DFT results

Task: estimate the revPBE result for Ge4SnSiN8 (space group Pm) (remark: doubtful: it includes the strain energy of another functional's geometry).
Answer: Ge<sub>2</sub>SiN<sub>4</sub>–Ge<sub>2</sub>SnN<sub>4</sub> mixing energy (Pm endmembers as reference) 28.09 meV atom⁻¹